## tetragonal HgCdTe2(100) [zincblende (110)] grown on cubic Ge(110), coincidence cell 2
r²SCAN+rVV10 results
interface separation energy: 1.02 J/m^2
minimum interfacial distance: 2.47 Å
interfacial dipole: -0.111 eV

## cubic Cs2SnCl6(110) grown on tetragonal CuGaS2(110)
r²SCAN+rVV10 results
interface separation energy: 0.286 J/m^2
minimum interfacial distance: 2.48 Å
interfacial dipole: -0.845 eV

## tetragonal MgF2(110) grown on tetragonal InGaAs2(100) [zincblende (110)]
r²SCAN+rVV10 results
interface separation energy: 0.302 J/m^2
minimum interfacial distance: 2.36 Å
interfacial dipole: 0.169 eV

## double-layer ZrGeTe4
r²SCAN+rVV10 results
remark: this method failed a lab check: work of separation
separation work: 0.356 J/m^2

## B2 TbMg(110) grown on post-perovskite CaPtO3(110)
r²SCAN+rVV10 results
remark: this method failed a lab check: work of separation
interface separation energy: 6.43 J/m^2

## tetragonal XeF2(101) grown on tetragonal MgF2(100), coincidence cell 2
r²SCAN+rVV10 results
interface separation energy: 0.367 J/m^2
minimum interfacial distance: 2.07 Å
interfacial dipole: -1.25 eV

## trigonal Sc2C(01-11) grown on tetragonal Sr3SiO5(101)
r²SCAN+rVV10 results
remark: this method failed a lab check: work of separation
interface separation energy: 1.63 J/m^2

## orthorhombic W2C(010) grown on B2 TbMg(111)
r²SCAN+rVV10 results
interface separation energy: 4.24 J/m^2
minimum interfacial distance: 2.17 Å

## I4/mmm WSi2(001) on P212121 BaSiO3(001)
r²SCAN+rVV10 results
remark: this method failed a lab check: work of separation
interface separation energy: 0.863 J/m^2

## monoclinic As2Se3(010) grown on cubic SrSe(100)
r²SCAN+rVV10 results
interface separation energy: 0.346 J/m^2
minimum interfacial distance: 3.20 Å
interfacial dipole: 0.387 eV

## interface between Pt(001) and BaO-terminated BaZrO3(001)
r²SCAN+rVV10 results
remark: this method failed a lab check: a work of adhesion's change between two substrates
work of interfacial separation per unit area: 1.35 J/m^2
work of adhesion (capped at twice the metal surface energy): 1.35 J/m^2
contact angle: 117 deg

## β-Mo2N(001) grown on tetragonal CdZnTe2(001) [zincblende (100)], coincidence cell 3
r²SCAN+rVV10 results
remark: this method failed a lab check: work of separation
interface separation energy: 1.58 J/m^2